Computed values

| formula | symmetry | case | experimental value | functional | result |
|---|---|---|---|---|---|
| In5ZnCa | P4/mmm | Au-for-Zn substitution (AuZn), 1/4 substitution | - | r2SCAN+D3(BJ) | ΔE_sub -0.76 eV |
| Al2In2NAs3 | P-4m2 | - | - | evGW0@r2SCAN | calculated E_gap 0.42 eV |
| ZnMg2S2Se | I4mm | - | - | PBEsol | volume per atom 17.8 Å3/atom |
| TaGdO4 | P2/c | La-for-Gd substitution (LaGd), 1/4 substitution | - | mTASK | net spin magnetic moment per cell 21 Bohr magnetons; maximum site-projected spin moment 6.775 Bohr magnetons |
| Nb2TiSi6 | C222 | (001) facet, t_film = 19.7 Å | - | PET-OMat-S (machine-learned potential) | surface formation energy 1.87 J/m^2 |
| TlHSnF6 | P1 | neutral vacancy on the F sublattice (VF) (site 6 of 6), simulation box of 36 atoms | - | HSE06 | calculated widest gap in the density of states around EF 1.837 eV; calculated energy separation between the highest filled and lowest empty states 1.536 eV; net spin magnetic moment per cell 1 Bohr magnetons; maximum site-projected spin moment 0.197 Bohr magnetons |
| CdS | P42/mnm | (110) surface, 7.5 Å film | CdS (P63mc): work function 4.7 eV | r2SCAN+SOC | vacuum work function 4.85 eV |
| Ag7Cu2 | P-31m | - | - | MACE-MPA-0 (machine-learned potential) | volume per atom 16.8 Å3/atom |